First-principles data

Formula & System & Theory & Remark & Result \\
\hline
TiN(111), with a full layer of NH in the places of the next N & one impact of a neutral 25 eV Ar atom, normal incidence, trajectory passing 1.44 Å from a H atom 1.0 Å above the top and 1.54 Å from a H atom 1.0 Å above the top, slab at 0 K, depth measured down from the host's highest atom, negative above it & r2SCAN molecular dynamics & one trajectory, not a mean & projectile depth after 1.2 fs -3.64 angstrom; projectile depth after 7.1 fs -2.99 angstrom; projectile depth after 13 fs -2.34 angstrom; projectile depth after 19 fs -1.71 angstrom; projectile depth after 26.6 fs -0.99 angstrom; projectile depth after 36.8 fs -0.33 angstrom \\
Cl-terminated Si₀.₅Ge₀.₅(100)-(2×1) (one Cl per dimer atom) & one impact of a neutral 50 eV Ar atom, polar angle 55° from the surface normal, flight line 1.64 Å from Cl 2.0 Å over the top and 1.44 Å from Cl 1.9 Å over the top, slab temperature 0 K, depth = distance below the highest host atom, negative if above & r2SCAN molecular dynamics & one trajectory, not a mean & projectile depth after 0.8 fs -5.21 angstrom; projectile depth after 5 fs -4.84 angstrom; projectile depth after 9.2 fs -4.46 angstrom; projectile depth after 13.4 fs -4.10 angstrom; projectile depth after 17.8 fs -3.75 angstrom; projectile depth after 22.3 fs -3.46 angstrom \\